Simulation summary

We ran DFT-r2SCAN on monoclinic Tb2Mo3Si4 (P2_1/c, No. 14) and found that its Tb 5d electron count per atom (filled states) is 2.4, its EF-referenced center of mass of the occupied Tb 5d partial DOS is -2.99 eV, its Mo 4d electron count per atom (filled states) is 5.4, its EF-referenced center of mass of the occupied Mo 4d partial DOS is -2.57 eV, its Si 3p electron count per atom (filled states) is 2.7 and its EF-referenced center of mass of the occupied Si 3p partial DOS is -3.53 eV.
We ran r2SCAN+rVV10 on triclinic C26H32N2NiO2S4 (P-1, No. 2) and found that its C 2p electron count per atom (filled states) is 2.8, its centre of gravity of the occupied C 2p states with respect to the top of the valence band is -5.59 eV, its O 2p electron count per atom (filled states) is 4.0, its centre of gravity of the occupied O 2p states with respect to the top of the valence band is -6.29 eV, its S 3p electron count per atom (filled states) is 4.2 and its centre of gravity of the occupied S 3p states with respect to the top of the valence band is -3.36 eV.
When TlPmGeS4 (P21/m) is calculated with r2SCAN+rVV10, the Ge 4p electron count per atom (filled states) is 2.2, the S 3p electron count per atom (filled states) is 4.6 and the centre of gravity of the occupied S 3p states with respect to the top of the valence band is -1.95 eV.
When RbPdU2S4 (Cmcm) is calculated with DFT-r2SCAN, the Rb 4p electron count per atom (filled states) is 6.0, the EF-referenced center of mass of the occupied Rb 4p partial DOS is -11.60 eV, the Pd 4d electron count per atom (filled states) is 9.2, the EF-referenced center of mass of the occupied Pd 4d partial DOS is -2.90 eV, the U 6d electron count per atom (filled states) is 2.3 and the U 5f electron count per atom (filled states) is 3.0.